First-principles data

Crystal	Symmetry	System	observed	Functional	Remark	Result
Pt6SiGe2	P-6	-	-	DFT (r2SCAN)	-	density of states within about 0.4 eV of the Fermi level 0.197 states/eV per atom
S₂Se₂SnTi	P3m1, no. 156	P dopant on a S site (site 2 of 2), 12.5% P substitution	-	DFT (LDA)	-	density of states within about 0.4 eV of the Fermi level 0.303 states/eV per atom
Nb₆PbSi	Pm3̄, no. 200	-	-	DFT (PBE)	doubtful: the average over energy may be far from the value at the Fermi level itself, and can even change the other way	density of states within about 0.4 eV of the Fermi level 0.987 states/eV per atom
Bi₃Ga₂In	P3m1, no. 156	neutral Bi vacancy (next to 4 Ga), calculated in a cell of 24 atoms	-	DFT (PBE)	-	density of states within about 0.4 eV of the Fermi level 0.259 states/eV per atom
Mg₃NZn	R3̄m, no. 166	neutral antisite N on the Zn sublattice, calculated in a cell of 40 atoms	-	DFT (LDA)	doubtful	density of states within about 0.4 eV of the Fermi level 0.301 states/eV per atom
Pd₅Ti₃	P4/mmm, no. 123	Au dopant on a Pd site (next to 5 Pd and 5 Ti), 1 out of 20	-	PW91	-	density of states within about 0.4 eV of the Fermi level 0.810 states/eV per atom
ordered Cd₀.₆Zn₀.₄O	R3̄m, no. 166	neutral Cd vacancy (site 1 of 2), calculated in a cell of 30 atoms	-	vdW-DF-cx	-	density of states within about 0.4 eV of the Fermi level 0.350 states/eV per atom
B₂Mn	P6/mmm, no. 191	-	ordered moment = 2.6 μB (for Mn, 77 K)	DFT (PBE)	-	density of states within about 0.4 eV of the Fermi level 0.252 states/eV per atom; largest spin moment on one atom 2.254 μB